L10 PdAg
functional: r2SCAN meta-GGA
enthalpy of formation: -0.1 eV/atom

trigonal Si<sub>30</sub>BC<sub>28</sub>N (P3, #143)
functional: r2SCAN meta-GGA
enthalpy of formation: -0.3 eV/atom

tetragonal TiCoZn<sub>2</sub> (I4/mmm, #139)
functional: r2SCAN meta-GGA
enthalpy of formation: -0.1 eV/atom

Mg16Hf15CrB64 (P6/mmm)
functional: r2SCAN meta-GGA
enthalpy of formation: -0.6 eV/atom

tetragonal Mg<sub>8</sub>Al<sub>11</sub>Sn<sub>8</sub>As<sub>27</sub> (I-4, #82)
functional: r2SCAN+rVV10
enthalpy of formation: -0.5 eV/atom

Th2MoN3 (Immm)
functional: r2SCAN meta-GGA
enthalpy of formation: -1.4 eV/atom

cubic LuSc<sub>3</sub>O<sub>6</sub> (Ia-3, #206)
functional: HSE06 hybrid DFT
enthalpy of formation: -3.7 eV/atom

rhombohedral Cs<sub>11</sub>TlBi<sub>4</sub>O<sub>12</sub> (R3, #146)
functional: HSE06 hybrid DFT
enthalpy of formation: -1.3 eV/atom

trigonal Ge<sub>3</sub>Se<sub>5</sub> (P-3m1, #164)
functional: GGA-PBEsol
enthalpy of formation: -0.2 eV/atom

sulvanite Cu<sub>3</sub>TaS<sub>4</sub>
functional: HSE06 hybrid DFT
enthalpy of formation: -0.8 eV/atom

rhombohedral Sc<sub>8</sub>B<sub>8</sub>N<sub>3</sub>Cl (R3m, #160)
functional: r2SCAN meta-GGA
enthalpy of formation: -1.3 eV/atom

cubic ZrNb<sub>3</sub>N<sub>4</sub> (Pm-3m, #221)
functional: r2SCAN meta-GGA
enthalpy of formation: -1.3 eV/atom

orthorhombic Rb<sub>2</sub>AcF<sub>5</sub> (Cmcm, #63)
functional: r2SCAN meta-GGA
enthalpy of formation: -3.7 eV/atom

monoclinic IrVO<sub>4</sub> (P2<sub>1</sub>, #4)
functional: r2SCAN+U
enthalpy of formation: -1.7 eV/atom

TiTcO4 (P-421m)
functional: r2SCAN meta-GGA
enthalpy of formation: -2.5 eV/atom

monoclinic TlSr<sub>2</sub>OsMo<sub>2</sub>O<sub>12</sub> (C2/c, #15)
functional: r2SCAN meta-GGA
enthalpy of formation: -2.2 eV/atom